orthorhombic Mo₂VReS₈ [No. 25] / r2SCAN / D(E) averaged from about 0.4 eV below to about 0.4 eV above EF: 0.387 states/eV per atom
Zn6SnSe7 [I4/mmm] / rev-vdW-DF2 / D(E) averaged from about 0.4 eV below to about 0.4 eV above EF: 0.163 states/eV per atom
trigonal HfTiVN₃ [No. 164], P3̄m1-type order, 33% pairs of dissimilar atoms / WC / D(E) averaged from about 0.4 eV below to about 0.4 eV above EF: 0.537 states/eV per atom
orthorhombic NbV₃O₈ [No. 65], +2.25% shear, axes [001] and [100] / SCAN / D(E) averaged from about 0.4 eV below to about 0.4 eV above EF: 0.338 states/eV per atom / spin polarisation near the Fermi level: 99.92 % / largest local spin magnetic moment μ_spin: 1.355 μB / elastic strain energy: 0.519 meV atom⁻¹ / shearing stress (τ): 1.568 GPa
orthorhombic Mn₂RuPtSb₂ [No. 31] / r2SCAN / D(E) averaged from about 0.4 eV below to about 0.4 eV above EF: 0.589 states/eV per atom / spin polarisation near the Fermi level: 3.48 % / largest local spin magnetic moment μ_spin: 3.784 μB
La7Ni3 [P63mc], +3% shear strain between [11-20] and [0001] / PBEsol / D(E) averaged from about 0.4 eV below to about 0.4 eV above EF: 1.091 states/eV per atom / elastic strain energy: 1.080 meV atom⁻¹ / shearing stress (τ): 0.419 GPa
trigonal Hf₃SnSe₈ [No. 164], (0001)-plane biaxial strain: +1.6% / PBE+D3(BJ) / D(E) averaged from about 0.4 eV below to about 0.4 eV above EF: 0.195 states/eV per atom / elastic strain energy: 4.605 meV atom⁻¹ / mean in-plane normal stress in the tension-positive convention: 1.776 GPa
hexagonal TaC (tantalum monocarbide) [No. 186] / PBE / D(E) averaged from about 0.4 eV below to about 0.4 eV above EF: 0.380 states/eV per atom
trigonal Ga₂NSb [No. 156] / PBEsol / D(E) averaged from about 0.4 eV below to about 0.4 eV above EF: 0.324 states/eV per atom
MnRhSi [Pnma] / PBEsol / D(E) averaged from about 0.4 eV below to about 0.4 eV above EF: 0.587 states/eV per atom / spin polarisation near the Fermi level: -25.98 % / largest local spin magnetic moment μ_spin: 3.180 μB
tetragonal Fe₆CoPd₅ [No. 123] / PBE / D(E) averaged from about 0.4 eV below to about 0.4 eV above EF: 0.751 states/eV per atom / spin polarisation near the Fermi level: -63.83 % / largest local spin magnetic moment μ_spin: 2.965 μB
hexagonal Zr₂Al₃C₄ [No. 194], +4.5% shear, axes [0001] and [112̄0] / r2SCAN / D(E) averaged from about 0.4 eV below to about 0.4 eV above EF: 0.106 states/eV per atom / elastic strain energy: 13.31 meV atom⁻¹ / shearing stress (τ): 7.927 GPa
Nb5MoN6 [P-6m2], -3% biaxial strain in the (0001) plane / LDA / D(E) averaged from about 0.4 eV below to about 0.4 eV above EF: 0.263 states/eV per atom / elastic strain energy: 46.96 meV atom⁻¹ / mean in-plane normal stress in the tension-positive convention: -25.17 GPa
Cr3S4-type triiron tetraselenide, FM spin arrangement / r2SCAN / D(E) averaged from about 0.4 eV below to about 0.4 eV above EF: 0.627 states/eV per atom / spin polarisation near the Fermi level: 0.29 % / largest local spin magnetic moment μ_spin: 2.553 μB [measured: Fe3Se4 (monoclinic, pseudo NiAs type, C2/m): ordered moment = 2.27 μB (powder, for Fe, 4.2 K, Fe(2) site, 4(i), neutron diffraction)]
trigonal Lu₂ScGa₉ [No. 164] / PBE / D(E) averaged from about 0.4 eV below to about 0.4 eV above EF: 0.373 states/eV per atom
monoclinic GeC (germanium carbide) [No. 6] / PBE / D(E) averaged from about 0.4 eV below to about 0.4 eV above EF: 0.230 states/eV per atom